* Tl3Y2SbS6 (space group #12): r2SCAN+rVV10 hole mass (at 7° from c) 0.41 m_e, hole mass (at 7° from the normal to the bc plane) 0.65 m_e, hole mass (along b) 0.66 m_e
* CrRuF6 (space group #148): r2SCAN+U hole mass (in the ab plane) 9.6 m_e, hole mass (along c) 4.4 m_e
* K4Ho3BiTe8 (space group #166): r2SCAN+rVV10 hole mass (in the ab plane) 0.50 m_e, hole mass (along c) 3.0 m_e
* K2InI3 (space group Immm): r2SCAN+rVV10 hole mass (along b) 0.26 m_e, hole mass (along a) 4.4 m_e
* K3AuI2 (space group #71): r2SCAN+rVV10 hole mass (along a) 2.9 m_e, hole mass (along b) 19 m_e
* CsTbGeBr6 (space group P312): r2SCAN+rVV10 hole mass (in the ab plane) 14 m_e, hole mass (along c) 42 m_e
* MgRuF6 (space group #148): r2SCAN hole mass (along c) 21 m_e
* Cs2Tb2HfTe6 (space group #12): r2SCAN+rVV10 hole mass (along b) 0.31 m_e, hole mass (along a) 0.32 m_e, hole mass (normal to the ab plane) 10 m_e
* CoV2Se4 (space group #12): r2SCAN hole mass (along b) 0.53 m_e, hole mass (at 3° from c) 0.58 m_e, hole mass (at 3° from the normal to the bc plane) 1.6 m_e
* KZnInBr4 (space group #11): r2SCAN+rVV10 hole mass (at 3° from the normal to the ab plane) 1.1 m_e, hole mass (along b) 1.1 m_e, hole mass (at 3° from a) 2.2 m_e
* Zn2Ti3O8 (space group C2/m): r2SCAN hole mass (at 15° from a) 1.3 m_e, hole mass (at 15° from the normal to the ab plane) 2.5 m_e, hole mass (along b) 6.0 m_e
* RbSeF6 (space group R-3m): r2SCAN hole mass (in the ab plane) 25 m_e
* CrO2F2 (space group #14): r2SCAN+rVV10 hole mass (along b) 16 m_e, hole mass (at 41° from the normal to the bc plane) 20 m_e, hole mass (at 41° from c) 28 m_e
* LaBiO3 (space group Pnma): r2SCAN hole mass (along c) 1.1 m_e, hole mass (along a) 1.1 m_e, hole mass (along b) 2.1 m_e
* FrNa2NbSe4 (space group #121): r2SCAN+rVV10 hole mass (in the ab plane) 2.0 m_e, hole mass (along c) 2.5 m_e
* C24H21F2NO3 (space group P1): r2SCAN+rVV10 hole mass (at 2° from a) 24 m_e, hole mass (at 15° from c) 46 m_e